With mTASK, we obtain for tetragonal PbGaAlSe4 (#125) a hole effective mass (harmonic mean over directions) of 0.440 m0.
Calculations on monoclinic AsSb3Se3Te3 (#6) with BEEF-vdW yield a hole effective mass (harmonic mean over directions) of 0.365 m0.
Calculations on Cs2SnSe3 (Cmcm) with DFT-PBEsol (remark: doubtful) yield a hole effective mass (harmonic mean over directions) of 0.568 m0.
With DFT-r2SCAN, we obtain for monoclinic Na2HPS4 (#8) a hole effective mass (harmonic mean over directions) of 1.540 m0 and a max. Γ phonon freq. (computed cell) of 2491 1/cm.
With DFT-PBEsol, we obtain for tetragonal Rb2HfIBr5 (#107) a hole effective mass (harmonic mean over directions) of 0.832 m0.
With TASK, we obtain for rhombohedral SnPbHf2O6 (#160) (remark: doubtful) a hole effective mass (harmonic mean over directions) of 1.169 m0.
With HLE17, we obtain for rhombohedral Pb2Sn2MgTe5 (#160) a hole effective mass (harmonic mean over directions) of 0.192 m0.
With DFT-r2SCAN, we obtain for orthorhombic CdHgZnS3 (#44) a hole effective mass (harmonic mean over directions) of 0.296 m0.
Calculations on orthorhombic ZrSi2C3 (#44) with AM05 (remark: doubtful: the gap is so narrow that the bands may be inverted) yield a hole effective mass (harmonic mean over directions) of 0.790 m0.
Calculations on tetragonal MgCdHgTe3 (#115) with DFT-PBEsol yield a hole effective mass (harmonic mean over directions) of 0.163 m0, an isotropic shear modulus μ (Hill approximation) of 13.13 GPa, an isotropic Young's modulus in the Voigt–Reuss–Hill (VRH) scheme of 35.48 GPa, an elastic modulus C11 of 62.01 GPa and an elastic modulus C12 of 23.68 GPa.
With TASK, we obtain for cubic LiScNiSi (#216) a hole effective mass (harmonic mean over directions) of 0.380 m0.
Calculations on monoclinic Cs3KAg2Sb2 (#6) with DFT-r2SCAN yield a hole effective mass (harmonic mean over directions) of 1.830 m0, a max. Γ phonon freq. (computed cell) of 188.0 1/cm and a formation energy referenced to the Cmcm phases of K2AgSb and Cs2AgSb of 10.31 meV per atom.